B1 MgO, Pd replacing Mg, defect conc. 1E20/cm³, zero charge, 2 unpaired e⁻
functional: PBEsol (partly with r2SCAN force constants) + T-matrix and Boltzmann transport
remark: the same calculation in r2SCAN missed its lab check; leaves out scattering by the defect's spin or reorientation
mean inverse phonon lifetime at 2 THz from the defect mass difference alone: 1.8 ns⁻¹
mean inverse phonon lifetime at 3 THz from the defect mass difference alone: 20 ns⁻¹
mean inverse phonon lifetime at 4 THz from the defect mass difference alone: 260 ns⁻¹
mean inverse phonon lifetime at 6 THz from the defect mass difference alone: 74 ns⁻¹
mean inverse phonon lifetime at 8 THz from the defect mass difference alone: 27 ns⁻¹
mean inverse phonon lifetime at 12 THz from the defect mass difference alone: 19 ns⁻¹

cubic AlSb, W replacing Al, q = +1, S = 2/2, without phonon–carrier scattering, n_def = 1×10²⁰ cm⁻³
functional: PBEsol (partly with r2SCAN force constants) + T-matrix and Boltzmann transport
remark: the same calculation in r2SCAN missed its lab check on dopants that give free carriers; leaves out scattering by the defect's spin or reorientation
mean inverse phonon lifetime at 0.5 THz from the defect mass difference alone: 0.17 ns⁻¹
mean inverse phonon lifetime at 1 THz from the defect mass difference alone: 8.0 ns⁻¹
mean inverse phonon lifetime at 1.5 THz from the defect mass difference alone: 70 ns⁻¹
mean inverse phonon lifetime at 2 THz from the defect mass difference alone: 26 ns⁻¹
mean inverse phonon lifetime at 3 THz from the defect mass difference alone: 8.2 ns⁻¹

monoclinic Ga2O3, Gd replacing Ga, octahedral Ga position, charge q = 0, defect density 1e20 cm⁻³
functional: HSE06 (partly with r2SCAN force constants) + T-matrix and Boltzmann transport
remark: the same calculation in r2SCAN missed its lab check
mean inverse phonon lifetime at 1.5 THz from the defect mass difference alone: 0.92 ns⁻¹
mean inverse phonon lifetime at 2 THz from the defect mass difference alone: 4.7 ns⁻¹
mean inverse phonon lifetime at 3 THz from the defect mass difference alone: 57 ns⁻¹
mean inverse phonon lifetime at 4 THz from the defect mass difference alone: 50 ns⁻¹
mean inverse phonon lifetime at 6 THz from the defect mass difference alone: 23 ns⁻¹

alpha-Al2O3, S replacing O, 1×10²⁰ cm⁻³ defects in the +4 charge state, S displaced on relaxation into an interstitial–vacancy-like pair, without phonon–carrier scattering
functional: HSE06 (partly with r2SCAN force constants) + T-matrix and Boltzmann transport
remark: the same calculation in r2SCAN missed its lab check on dopants that give free carriers
mean inverse phonon lifetime at 2 THz from the defect mass difference alone: 0.026 ns⁻¹
mean inverse phonon lifetime at 3 THz from the defect mass difference alone: 0.14 ns⁻¹
mean inverse phonon lifetime at 4 THz from the defect mass difference alone: 0.50 ns⁻¹
mean inverse phonon lifetime at 6 THz from the defect mass difference alone: 3.9 ns⁻¹
mean inverse phonon lifetime at 8 THz from the defect mass difference alone: 14 ns⁻¹
mean inverse phonon lifetime at 12 THz from the defect mass difference alone: 27 ns⁻¹

bixbyite In2O3 (space group Ia-3), Mo on In's site, C2-symmetric In site, charge +2, 1 unpaired electron, no free-carrier scattering, 1e20 defects/cm³
functional: r2SCAN + T-matrix and Boltzmann transport
remark: this method missed its lab check on dopants that give free carriers; leaves out scattering by the defect's spin or reorientation
mean inverse phonon lifetime at 0.5 THz from the defect mass difference alone: 0.00042 ns⁻¹
mean inverse phonon lifetime at 1 THz from the defect mass difference alone: 0.0067 ns⁻¹
mean inverse phonon lifetime at 1.5 THz from the defect mass difference alone: 0.036 ns⁻¹
mean inverse phonon lifetime at 2 THz from the defect mass difference alone: 0.12 ns⁻¹
mean inverse phonon lifetime at 3 THz from the defect mass difference alone: 0.86 ns⁻¹
mean inverse phonon lifetime at 4 THz from the defect mass difference alone: 3.3 ns⁻¹

zinc-blende ZnTe, F replacing Te, defect charge +1, F in a relaxed off-site position, scattering by free carriers excluded, 1e20 defects per cm³
functional: HSE06 (partly with r2SCAN force constants) + T-matrix and Boltzmann transport
remark: the same calculation in r2SCAN missed its lab check on dopants that give free carriers
mean inverse phonon lifetime at 0.5 THz from the defect mass difference alone: 0.062 ns⁻¹
mean inverse phonon lifetime at 1 THz from the defect mass difference alone: 1.1 ns⁻¹
mean inverse phonon lifetime at 1.5 THz from the defect mass difference alone: 7.9 ns⁻¹
mean inverse phonon lifetime at 2 THz from the defect mass difference alone: 30 ns⁻¹

4H-SiC, Ni replacing Si, 4H polytype, hexagonal silicon site, q = -2, 2 unpaired spins, without phonon-carrier scattering, defect density 1e20 cm⁻³
functional: HSE06 (partly with r2SCAN force constants) + T-matrix and Boltzmann transport
remark: the same calculation in r2SCAN missed its lab check on dopants that give free carriers; leaves out scattering by the defect's spin or reorientation; from a small supercell, whose images affect the defect strongly
mean inverse phonon lifetime at 2 THz from the defect mass difference alone: 0.093 ns⁻¹
mean inverse phonon lifetime at 3 THz from the defect mass difference alone: 0.55 ns⁻¹
mean inverse phonon lifetime at 4 THz from the defect mass difference alone: 2.2 ns⁻¹
mean inverse phonon lifetime at 6 THz from the defect mass difference alone: 29 ns⁻¹
mean inverse phonon lifetime at 8 THz from the defect mass difference alone: 110 ns⁻¹
mean inverse phonon lifetime at 12 THz from the defect mass difference alone: 48 ns⁻¹

wurtzite ZnO (space group P63mc), Ag on Zn's site, charge -1, no free-carrier scattering, 1e20 defects/cm³
functional: PBEsol (partly with r2SCAN force constants) + T-matrix and Boltzmann transport
remark: the same calculation in r2SCAN missed its lab check on dopants that give free carriers; the longest shear waves are probably too slow; rough, as an atom is too loosely held to be harmonic
mean inverse phonon lifetime at 0.5 THz from the defect mass difference alone: 0.0055 ns⁻¹
mean inverse phonon lifetime at 1 THz from the defect mass difference alone: 0.094 ns⁻¹

zinc-blende GaAs, Sn replacing As, q = +1, S = 2/2, without phonon–carrier scattering, n_def = 1×10²⁰ cm⁻³
functional: HSE06 (partly with r2SCAN force constants) + T-matrix and Boltzmann transport
remark: the same calculation in r2SCAN missed its lab check on dopants that give free carriers; leaves out scattering by the defect's spin or reorientation; rough, as its electronic state depends on the k-points
mean inverse phonon lifetime at 0.5 THz from the defect mass difference alone: 0.0042 ns⁻¹
mean inverse phonon lifetime at 1 THz from the defect mass difference alone: 0.085 ns⁻¹
mean inverse phonon lifetime at 1.5 THz from the defect mass difference alone: 0.73 ns⁻¹
mean inverse phonon lifetime at 2 THz from the defect mass difference alone: 6.3 ns⁻¹
mean inverse phonon lifetime at 3 THz from the defect mass difference alone: 5.0 ns⁻¹
mean inverse phonon lifetime at 4 THz from the defect mass difference alone: 2.2 ns⁻¹

zinc-blende BAs, Y replacing B, defect charge +2, Y in a relaxed off-site position, scattering by free carriers excluded, 1e20 defects per cm³
functional: HSE06 (partly with r2SCAN force constants) + T-matrix and Boltzmann transport
remark: the same calculation in r2SCAN missed its lab check on dopants that give free carriers; rough, as its electronic state depends on the k-points; the force constants are rough
mean inverse phonon lifetime at 1.5 THz from the defect mass difference alone: 0.28 ns⁻¹
mean inverse phonon lifetime at 2 THz from the defect mass difference alone: 1.0 ns⁻¹
mean inverse phonon lifetime at 3 THz from the defect mass difference alone: 11 ns⁻¹
mean inverse phonon lifetime at 4 THz from the defect mass difference alone: 76 ns⁻¹
mean inverse phonon lifetime at 6 THz from the defect mass difference alone: 30 ns⁻¹
mean inverse phonon lifetime at 8 THz from the defect mass difference alone: 25 ns⁻¹

ZnInGaO4 (space group R3m), N replacing O, ordered crystal model, O site in a 3 Ga/1 Zn coordination shell, defect charge q = -1, N_def = 1×10^20 cm^-3, phonon-electron scattering omitted
functional: HSE06 (partly with r2SCAN force constants) + T-matrix and Boltzmann transport
remark: the same calculation in r2SCAN missed its lab check on dopants that give free carriers; the real, disordered material conducts heat much less well
mean inverse phonon lifetime at 1.5 THz from the defect mass difference alone: 0.00037 ns⁻¹

rutile SnO2 (space group P42/mnm), Ga on Sn's site, charge +1, no free-carrier scattering, 1e20 defects/cm³
functional: r2SCAN + T-matrix and Boltzmann transport
remark: this method missed its lab check on dopants that give free carriers
mean inverse phonon lifetime at 1.5 THz from the defect mass difference alone: 0.13 ns⁻¹
mean inverse phonon lifetime at 2 THz from the defect mass difference alone: 0.46 ns⁻¹
mean inverse phonon lifetime at 3 THz from the defect mass difference alone: 3.2 ns⁻¹
mean inverse phonon lifetime at 4 THz from the defect mass difference alone: 17 ns⁻¹
mean inverse phonon lifetime at 6 THz from the defect mass difference alone: 30 ns⁻¹
mean inverse phonon lifetime at 8 THz from the defect mass difference alone: 24 ns⁻¹

Si-I, substitutional Ni impurity, 1 × 10²⁰ cm⁻³ defects in the -1 charge state, 1 unpaired electron each, excluding scattering by free carriers
functional: HSE06 (partly with r2SCAN force constants) + T-matrix and Boltzmann transport
remark: the same calculation in r2SCAN missed its lab check on dopants that give free carriers; leaves out scattering by the defect's spin or reorientation; rough, as its electronic state depends on the k-points
mean inverse phonon lifetime at 1 THz from the defect mass difference alone: 0.033 ns⁻¹
mean inverse phonon lifetime at 1.5 THz from the defect mass difference alone: 0.19 ns⁻¹
mean inverse phonon lifetime at 2 THz from the defect mass difference alone: 0.75 ns⁻¹
mean inverse phonon lifetime at 3 THz from the defect mass difference alone: 11 ns⁻¹
mean inverse phonon lifetime at 4 THz from the defect mass difference alone: 50 ns⁻¹
mean inverse phonon lifetime at 6 THz from the defect mass difference alone: 26 ns⁻¹

zinc-blende BN, Fe replacing B, q = -2, S = 3/2, without phonon–carrier scattering, n_def = 1×10²⁰ cm⁻³
functional: PBEsol (partly with r2SCAN force constants) + T-matrix and Boltzmann transport
remark: the same calculation in r2SCAN missed its lab check on dopants that give free carriers; leaves out scattering by the defect's spin or reorientation; from a small supercell, whose images affect the defect strongly
mean inverse phonon lifetime at 3 THz from the defect mass difference alone: 0.36 ns⁻¹
mean inverse phonon lifetime at 4 THz from the defect mass difference alone: 1.4 ns⁻¹
mean inverse phonon lifetime at 6 THz from the defect mass difference alone: 13 ns⁻¹
mean inverse phonon lifetime at 8 THz from the defect mass difference alone: 130 ns⁻¹
mean inverse phonon lifetime at 12 THz from the defect mass difference alone: 140 ns⁻¹
mean inverse phonon lifetime at 16 THz from the defect mass difference alone: 71 ns⁻¹

wurtzite GaN (space group P63mc), Li replacing Ga, defect conc. 1E20/cm³, zero charge, 2 unpaired e⁻
functional: PBEsol (partly with r2SCAN force constants) + T-matrix and Boltzmann transport
remark: the same calculation in r2SCAN missed its lab check; leaves out scattering by the defect's spin or reorientation; the change in the bonds probably reaches beyond the atoms calculated; from a small supercell, whose images affect the defect strongly; sensitive to a small gap between the defect's levels
mean inverse phonon lifetime at 1 THz from the defect mass difference alone: 0.037 ns⁻¹
mean inverse phonon lifetime at 1.5 THz from the defect mass difference alone: 0.18 ns⁻¹
mean inverse phonon lifetime at 2 THz from the defect mass difference alone: 0.54 ns⁻¹
mean inverse phonon lifetime at 3 THz from the defect mass difference alone: 2.5 ns⁻¹
mean inverse phonon lifetime at 4 THz from the defect mass difference alone: 7.9 ns⁻¹
mean inverse phonon lifetime at 6 THz from the defect mass difference alone: 47 ns⁻¹

wurtzite BeO (space group P63mc), B replacing O, defects of charge -3 at 1 × 10²⁰ cm⁻³, no scattering by free electrons or holes
functional: r2SCAN + T-matrix and Boltzmann transport
remark: this method missed its lab check on dopants that give free carriers
mean inverse phonon lifetime at 3 THz from the defect mass difference alone: 0.015 ns⁻¹
mean inverse phonon lifetime at 4 THz from the defect mass difference alone: 0.048 ns⁻¹
mean inverse phonon lifetime at 6 THz from the defect mass difference alone: 0.24 ns⁻¹
mean inverse phonon lifetime at 8 THz from the defect mass difference alone: 0.79 ns⁻¹
mean inverse phonon lifetime at 12 THz from the defect mass difference alone: 6.8 ns⁻¹
mean inverse phonon lifetime at 16 THz from the defect mass difference alone: 11 ns⁻¹

C (space group Fd-3m), Te on C's site, charge +1, 1 unpaired electron, no free-carrier scattering, 1e20 defects/cm³
functional: r2SCAN + T-matrix and Boltzmann transport
remark: this method missed its lab check on dopants that give free carriers; leaves out scattering by the defect's spin or reorientation
mean inverse phonon lifetime at 4 THz from the defect mass difference alone: 7.7 ns⁻¹
mean inverse phonon lifetime at 6 THz from the defect mass difference alone: 170 ns⁻¹
mean inverse phonon lifetime at 8 THz from the defect mass difference alone: 810 ns⁻¹
mean inverse phonon lifetime at 12 THz from the defect mass difference alone: 98 ns⁻¹
mean inverse phonon lifetime at 16 THz from the defect mass difference alone: 59 ns⁻¹
mean inverse phonon lifetime at 24 THz from the defect mass difference alone: 76 ns⁻¹